Calculated properties

Compound; Symmetry; Case; Functional; Remark; Result
Mg2Al2S5; P-3m1; electrons; HSE06 + spin-orbit coupling; -; "Seebeck coefficient α for a doping density of 1e+18/cm³ at 600 K -639 μV/K; Seebeck coefficient α for a doping density of 1e+19/cm³ at 600 K -442 μV/K; Seebeck coefficient α for a doping density of 1e+20/cm³ at 600 K -251 μV/K; Seebeck coefficient α for a doping density of 1e+21/cm³ at 600 K -90 μV/K"
Be₂(BO₃)(OH)·H₂O; P1, #1; negative charge carriers (e⁻); r2SCAN + spin-orbit coupling; -; "Seebeck coefficient α for a doping density of 1e+18/cm³ at 600 K -505 μV/K; Seebeck coefficient α for a doping density of 1e+19/cm³ at 600 K -309 μV/K; Seebeck coefficient α for a doping density of 1e+20/cm³ at 600 K -132 μV/K"
BaPd₂P₄ (barium palladium phosphide); I4/mmm, #139; negative charge carriers (e⁻); r2SCAN + spin-orbit coupling; The undoped crystal's own electrons and holes change the coefficient by 10 μV/K or more up to 10²¹ per cm³ at 300 K, up to 10²¹ at 600 K and up to 10²¹ at 900 K, and the second set's often at heavier doping and lower temperature too. Those values, of which some even have their sign reversed, hang on the overlap, and on giving electrons and holes the same relaxation time. r2SCAN can close a real gap. HSE06 gives these bands no gap; "Seebeck coefficient α for a doping density of 1e+18/cm³ at 600 K 32 μV/K; Seebeck coefficient α for a doping density of 1e+19/cm³ at 600 K 32 μV/K; Seebeck coefficient α for a doping density of 1e+20/cm³ at 600 K 32 μV/K; Seebeck coefficient α for a doping density of 1e+21/cm³ at 600 K 10 μV/K"
BiScO4; P2/c; holes; HSE06 + spin-orbit coupling; -; "Seebeck coefficient α for a doping density of 1e+18/cm³ at 600 K 818 μV/K; Seebeck coefficient α for a doping density of 1e+19/cm³ at 600 K 619 μV/K; Seebeck coefficient α for a doping density of 1e+20/cm³ at 600 K 421 μV/K; Seebeck coefficient α for a doping density of 1e+21/cm³ at 600 K 228 μV/K"
YScO3; Imma; electrons; HSE06 + spin-orbit coupling; -; "Seebeck coefficient α for a doping density of 1e+18/cm³ at 600 K -527 μV/K; Seebeck coefficient α for a doping density of 1e+19/cm³ at 600 K -331 μV/K; Seebeck coefficient α for a doping density of 1e+20/cm³ at 600 K -155 μV/K; Seebeck coefficient α for a doping density of 1e+21/cm³ at 600 K -75 μV/K"
NH₄BAsO₄F; Cc, #9; negative charge carriers (e⁻); HSE06 + spin-orbit coupling; -; "Seebeck coefficient α for a doping density of 1e+18/cm³ at 600 K -525 μV/K; Seebeck coefficient α for a doping density of 1e+19/cm³ at 600 K -329 μV/K; Seebeck coefficient α for a doping density of 1e+20/cm³ at 600 K -149 μV/K; Seebeck coefficient α for a doping density of 1e+21/cm³ at 600 K -39 μV/K"
germanium telluride; Pnma, #62; negative charge carriers (e⁻); r2SCAN + spin-orbit coupling; The undoped crystal's own electrons and holes change the coefficient by 10 μV/K or more up to 10¹⁹ per cm³ at 600 K and up to 10¹⁹ at 900 K, and the second set's often at heavier doping and lower temperature too. Those values hang on the gap, and on giving electrons and holes the same relaxation time. r2SCAN usually makes a gap too narrow. HSE06 gives these bands a gap of 0.48 eV; "Seebeck coefficient α for a doping density of 1e+18/cm³ at 600 K -113 μV/K; Seebeck coefficient α for a doping density of 1e+19/cm³ at 600 K -287 μV/K; Seebeck coefficient α for a doping density of 1e+20/cm³ at 600 K -148 μV/K; Seebeck coefficient α for a doping density of 1e+21/cm³ at 600 K -58 μV/K"
tribarium tungstate; R3̄, #148; holes; HSE06 + spin-orbit coupling; The holes are so heavy that they may hop rather than move in bands, which the calculation assumes; "Seebeck coefficient α for a doping density of 1e+18/cm³ at 600 K 844 μV/K; Seebeck coefficient α for a doping density of 1e+19/cm³ at 600 K 646 μV/K; Seebeck coefficient α for a doping density of 1e+20/cm³ at 600 K 447 μV/K; Seebeck coefficient α for a doping density of 1e+21/cm³ at 600 K 251 μV/K"
BiCa₄AsO; I4mm, #107; holes; HSE06 + spin-orbit coupling; -; "Seebeck coefficient α for a doping density of 1e+18/cm³ at 600 K 478 μV/K; Seebeck coefficient α for a doping density of 1e+19/cm³ at 600 K 285 μV/K; Seebeck coefficient α for a doping density of 1e+20/cm³ at 600 K 125 μV/K; Seebeck coefficient α for a doping density of 1e+21/cm³ at 600 K 57 μV/K"
TiSnO4; I-4m2; electrons; HSE06 + spin-orbit coupling; -; "Seebeck coefficient α for a doping density of 1e+18/cm³ at 600 K -661 μV/K; Seebeck coefficient α for a doping density of 1e+19/cm³ at 600 K -462 μV/K; Seebeck coefficient α for a doping density of 1e+20/cm³ at 600 K -264 μV/K; Seebeck coefficient α for a doping density of 1e+21/cm³ at 600 K -79 μV/K"
Ba₂SeS; R3̄m, #166; negative charge carriers (e⁻); r2SCAN + spin-orbit coupling; -; "Seebeck coefficient α for a doping density of 1e+18/cm³ at 600 K -591 μV/K; Seebeck coefficient α for a doping density of 1e+19/cm³ at 600 K -393 μV/K; Seebeck coefficient α for a doping density of 1e+20/cm³ at 600 K -204 μV/K; Seebeck coefficient α for a doping density of 1e+21/cm³ at 600 K -65 μV/K"
CaSn4Te5; Immm; holes; r2SCAN + spin-orbit coupling; The undoped crystal's own electrons and holes change the coefficient by 10 μV/K or more up to 10¹⁸ per cm³ at 600 K and up to 10¹⁹ at 900 K, and the second set's often at heavier doping and lower temperature too. Those values hang on the gap, and on giving electrons and holes the same relaxation time. r2SCAN usually makes a gap too narrow. HSE06 gives these bands a gap of 0.40 eV; "Seebeck coefficient α for a doping density of 1e+18/cm³ at 600 K 248 μV/K; Seebeck coefficient α for a doping density of 1e+19/cm³ at 600 K 216 μV/K; Seebeck coefficient α for a doping density of 1e+20/cm³ at 600 K 148 μV/K; Seebeck coefficient α for a doping density of 1e+21/cm³ at 600 K 56 μV/K"
Zn2GeSiN4; I-42m; electrons; r2SCAN + spin-orbit coupling; -; "Seebeck coefficient α for a doping density of 1e+18/cm³ at 600 K -415 μV/K; Seebeck coefficient α for a doping density of 1e+19/cm³ at 600 K -224 μV/K; Seebeck coefficient α for a doping density of 1e+20/cm³ at 600 K -77 μV/K"
As₂SeS₂; R3̄m, #166; negative charge carriers (e⁻); HSE06 + spin-orbit coupling; -; "Seebeck coefficient α for a doping density of 1e+18/cm³ at 600 K -543 μV/K; Seebeck coefficient α for a doping density of 1e+19/cm³ at 600 K -349 μV/K; Seebeck coefficient α for a doping density of 1e+20/cm³ at 600 K -182 μV/K; Seebeck coefficient α for a doping density of 1e+21/cm³ at 600 K -115 μV/K"
WC-type tantalum nitride; -; holes; r2SCAN + spin-orbit coupling; The undoped crystal's own electrons and holes change the coefficient by 10 μV/K or more up to 10¹⁹ per cm³ at 300 K, up to 10²⁰ at 600 K and up to 10²⁰ at 900 K, and the second set's often at heavier doping and lower temperature too. Those values hang on the overlap, and on giving electrons and holes the same relaxation time. r2SCAN can close a real gap. HSE06 gives these bands no gap; "Seebeck coefficient α for a doping density of 1e+18/cm³ at 600 K 38 μV/K; Seebeck coefficient α for a doping density of 1e+19/cm³ at 600 K 43 μV/K; Seebeck coefficient α for a doping density of 1e+20/cm³ at 600 K 69 μV/K"
PtSnS₄ (platinum tin sulfide); C2/m, #12; holes; HSE06 + spin-orbit coupling; -; "Seebeck coefficient α for a doping density of 1e+18/cm³ at 600 K 619 μV/K; Seebeck coefficient α for a doping density of 1e+19/cm³ at 600 K 421 μV/K; Seebeck coefficient α for a doping density of 1e+20/cm³ at 600 K 230 μV/K; Seebeck coefficient α for a doping density of 1e+21/cm³ at 600 K 77 μV/K"
Ge₃Si₁₃; P1, #1; negative charge carriers (e⁻); HSE06 + spin-orbit coupling; -; "Seebeck coefficient α for a doping density of 1e+18/cm³ at 600 K -589 μV/K; Seebeck coefficient α for a doping density of 1e+19/cm³ at 600 K -391 μV/K; Seebeck coefficient α for a doping density of 1e+20/cm³ at 600 K -202 μV/K; Seebeck coefficient α for a doping density of 1e+21/cm³ at 600 K -70 μV/K"
CuMo2SbO8; C2/c; holes; r2SCAN + spin-orbit coupling; "The undoped crystal's own electrons and holes change the coefficient by 10 μV/K or more up to 10¹⁹ per cm³ at 600 K and up to 10²⁰ at 900 K, and the second set's often at heavier doping and lower temperature too. Those values, of which some even have their sign reversed, hang on the gap, and on giving electrons and holes the same relaxation time. r2SCAN usually makes a gap too narrow. HSE06 gives these bands a gap of 1.51 eV; The holes are so heavy that they may hop rather than move in bands, which the calculation assumes"; "Seebeck coefficient α for a doping density of 1e+18/cm³ at 600 K -342 μV/K; Seebeck coefficient α for a doping density of 1e+19/cm³ at 600 K 491 μV/K; Seebeck coefficient α for a doping density of 1e+20/cm³ at 600 K 400 μV/K; Seebeck coefficient α for a doping density of 1e+21/cm³ at 600 K 200 μV/K"
BaBF₁₀P; P6̄2m, #189; holes; HSE06 + spin-orbit coupling; The holes are so heavy that they may hop rather than move in bands, which the calculation assumes; "Seebeck coefficient α for a doping density of 1e+18/cm³ at 600 K 848 μV/K; Seebeck coefficient α for a doping density of 1e+19/cm³ at 600 K 650 μV/K; Seebeck coefficient α for a doping density of 1e+20/cm³ at 600 K 452 μV/K; Seebeck coefficient α for a doping density of 1e+21/cm³ at 600 K 254 μV/K"
AgGeSiP₃; Cm, #8; holes; r2SCAN + spin-orbit coupling; The undoped crystal's own electrons and holes change the coefficient by 10 μV/K or more up to 10²⁰ per cm³ at 300 K, up to 10²⁰ at 600 K and up to 10²⁰ at 900 K, and the second set's often at heavier doping and lower temperature too. Those values, of which some even have their sign reversed, hang on the overlap, and on giving electrons and holes the same relaxation time. r2SCAN can close a real gap. HSE06 gives these bands a gap of 0.31 eV; "Seebeck coefficient α for a doping density of 1e+18/cm³ at 600 K -50 μV/K; Seebeck coefficient α for a doping density of 1e+19/cm³ at 600 K -41 μV/K; Seebeck coefficient α for a doping density of 1e+20/cm³ at 600 K 39 μV/K; Seebeck coefficient α for a doping density of 1e+21/cm³ at 600 K 47 μV/K"
CaMg₅Bi₄ intermetallic; P3̄m1, #164; holes; HSE06 + spin-orbit coupling; -; "Seebeck coefficient α for a doping density of 1e+18/cm³ at 600 K -72 μV/K; Seebeck coefficient α for a doping density of 1e+19/cm³ at 600 K -55 μV/K; Seebeck coefficient α for a doping density of 1e+20/cm³ at 600 K 69 μV/K"
Bi₆HfO₁₆P₂; C2, #5; negative charge carriers (e⁻); HSE06 + spin-orbit coupling; -; "Seebeck coefficient α for a doping density of 1e+18/cm³ at 600 K -595 μV/K; Seebeck coefficient α for a doping density of 1e+19/cm³ at 600 K -397 μV/K; Seebeck coefficient α for a doping density of 1e+20/cm³ at 600 K -201 μV/K; Seebeck coefficient α for a doping density of 1e+21/cm³ at 600 K -37 μV/K"
Ga3AlN4; Cm; holes; r2SCAN + spin-orbit coupling; -; "Seebeck coefficient α for a doping density of 1e+18/cm³ at 600 K 734 μV/K; Seebeck coefficient α for a doping density of 1e+19/cm³ at 600 K 536 μV/K; Seebeck coefficient α for a doping density of 1e+20/cm³ at 600 K 340 μV/K; Seebeck coefficient α for a doping density of 1e+21/cm³ at 600 K 157 μV/K"
Nb₂Cs₅S₄Cl₉; Immm, #71; negative charge carriers (e⁻); HSE06 + spin-orbit coupling; The electrons are so heavy that they may hop rather than move in bands, which the calculation assumes; "Seebeck coefficient α for a doping density of 1e+18/cm³ at 600 K -725 μV/K; Seebeck coefficient α for a doping density of 1e+19/cm³ at 600 K -526 μV/K; Seebeck coefficient α for a doping density of 1e+20/cm³ at 600 K -327 μV/K; Seebeck coefficient α for a doping density of 1e+21/cm³ at 600 K -112 μV/K"
BaSi₂O₂N₂; Pbcn, #60; negative charge carriers (e⁻); r2SCAN + spin-orbit coupling; -; "Seebeck coefficient α for a doping density of 1e+18/cm³ at 600 K -592 μV/K; Seebeck coefficient α for a doping density of 1e+19/cm³ at 600 K -394 μV/K; Seebeck coefficient α for a doping density of 1e+20/cm³ at 600 K -197 μV/K; Seebeck coefficient α for a doping density of 1e+21/cm³ at 600 K -38 μV/K"
SnH₅C₂PO₃; Cc, #9; holes; r2SCAN + spin-orbit coupling; -; "Seebeck coefficient α for a doping density of 1e+18/cm³ at 600 K 798 μV/K; Seebeck coefficient α for a doping density of 1e+19/cm³ at 600 K 600 μV/K; Seebeck coefficient α for a doping density of 1e+20/cm³ at 600 K 402 μV/K; Seebeck coefficient α for a doping density of 1e+21/cm³ at 600 K 202 μV/K"
calcium zinc oxysulfide; P6₃mc, #186; negative charge carriers (e⁻); r2SCAN + spin-orbit coupling; -; "Seebeck coefficient α for a doping density of 1e+18/cm³ at 600 K -425 μV/K; Seebeck coefficient α for a doping density of 1e+19/cm³ at 600 K -233 μV/K; Seebeck coefficient α for a doping density of 1e+20/cm³ at 600 K -84 μV/K"
AgBi₂InS₅ (silver bismuth indium sulfide); Cmc2₁, #36; holes; r2SCAN + spin-orbit coupling; The undoped crystal's own electrons and holes change the coefficient by 10 μV/K or more up to 10¹⁸ per cm³ at 900 K, and the second set's often at heavier doping and lower temperature too. Those values hang on the gap, and on giving electrons and holes the same relaxation time. r2SCAN usually makes a gap too narrow. HSE06 gives these bands a gap of 1.51 eV; "Seebeck coefficient α for a doping density of 1e+18/cm³ at 600 K 651 μV/K; Seebeck coefficient α for a doping density of 1e+19/cm³ at 600 K 453 μV/K; Seebeck coefficient α for a doping density of 1e+20/cm³ at 600 K 260 μV/K; Seebeck coefficient α for a doping density of 1e+21/cm³ at 600 K 83 μV/K"
NaScS₂ (sodium scandium sulfide); R3̄m, #166; negative charge carriers (e⁻); r2SCAN + spin-orbit coupling; -; "Seebeck coefficient α for a doping density of 1e+18/cm³ at 600 K -674 μV/K; Seebeck coefficient α for a doping density of 1e+19/cm³ at 600 K -476 μV/K; Seebeck coefficient α for a doping density of 1e+20/cm³ at 600 K -282 μV/K; Seebeck coefficient α for a doping density of 1e+21/cm³ at 600 K -116 μV/K"
InGa4Sb5; R3m; holes; HSE06 + spin-orbit coupling; -; "Seebeck coefficient α for a doping density of 1e+18/cm³ at 600 K 177 μV/K; Seebeck coefficient α for a doping density of 1e+19/cm³ at 600 K 242 μV/K; Seebeck coefficient α for a doping density of 1e+20/cm³ at 600 K 98 μV/K"
IrSb₂ (iridium antimonide); P2₁/c, #14; holes; r2SCAN + spin-orbit coupling; The undoped crystal's own electrons and holes change the coefficient by 10 μV/K or more up to 10¹⁸ per cm³ at 600 K and up to 10¹⁹ at 900 K, and the second set's often at heavier doping and lower temperature too. Those values hang on the gap, and on giving electrons and holes the same relaxation time. HSE06 gives these bands a gap of 0.81 eV; "Seebeck coefficient α for a doping density of 1e+18/cm³ at 600 K 465 μV/K; Seebeck coefficient α for a doping density of 1e+19/cm³ at 600 K 423 μV/K; Seebeck coefficient α for a doping density of 1e+20/cm³ at 600 K 233 μV/K; Seebeck coefficient α for a doping density of 1e+21/cm³ at 600 K 88 μV/K"
GaAlS₃ (gallium aluminum sulfide); Cc, #9; negative charge carriers (e⁻); r2SCAN + spin-orbit coupling; -; "Seebeck coefficient α for a doping density of 1e+18/cm³ at 600 K -636 μV/K; Seebeck coefficient α for a doping density of 1e+19/cm³ at 600 K -442 μV/K; Seebeck coefficient α for a doping density of 1e+20/cm³ at 600 K -275 μV/K; Seebeck coefficient α for a doping density of 1e+21/cm³ at 600 K -140 μV/K"